Calculated properties

At the DFT-PBEsol level, AlWN2 (Imm2) shows a calculated VBM–CBM gap of 0.00 eV. According to DFT-PBEsol, Zr2NbN3 (P-3m1) has a mean density of states in a window of roughly ±0.2 eV centred on E_F of 0.374 states/eV per atom. According to HSE06@PBE, SrBaHf2O6 (P4/mmm) has a calculated smallest direct gap of 5.713 eV. At the PET-OMat-S (machine-learned potential) level, CoNi4Si10 (R-3m) (+2.4% (0001) biaxial strain, out-of-plane dimension fixed) shows an energy relative to the unstrained structure of 14.92 meV per atom and an average in-plane stress (tensile positive) of 7.364 GPa. At the RPBE level, BaPbOS (R3m) (+1% uniaxial strain along [0001]) shows a cell volume per atom of 26.2 Å³ per atom. At the DFT-PBEsol level, InGa2As3 (Imm2) (+1% (010) biaxial strain, out-of-plane dimension fixed) shows an energy relative to the unstrained structure of 2.216 meV per atom and an average in-plane stress (tensile positive) of 1.420 GPa. According to DFT-PBEsol, Cd2SSe (P3m1) has an electron effective mass m* of 0.07 m₀. According to DFT (LDA), TiNiGe2Si2 (C2) (at 20 GPa) has a cell volume per atom of 12.2 Å³ per atom.